| Crystal | Symmetry | Case | Method | Remark | Result |
|---|---|---|---|---|---|
| KAg2SbSe4 | I-42m, No. 121 | neutral V_{Se} center, simulation box of 32 atoms | HSE06 hybrid DFT | doubtful | calculated largest eigenvalue gap in the neighborhood of the Fermi level 1.078 eV |
| Fe7GaAl4 | P-3m1 | - | HSE06 hybrid DFT | doubtful: the run may have ended in a false, metastable or unconverged electronic or spin state | N(E) within ~0.4 eV of EF 0.310 states/eV per atom; spin polarisation in the vicinity of the Fermi level -41.66 %; maximum local spin moment 2.876 μ_B |
| Pt4Sn | Imma, No. 74 | (001) slab, 14.7 Å slab | r2SCAN meta-GGA | - | N(E) within ~0.2 eV of EF 0.799 states/eV per atom |
| CoPt3 | R-3m, No. 166 | (11-20) slab, 6.8 Å slab | DFT (PBEsol) | - | N(E) within ~0.2 eV of EF 1.295 states/eV per atom; spin polarisation in the vicinity of the Fermi level -13.46 %; maximum local spin moment 2.117 μ_B |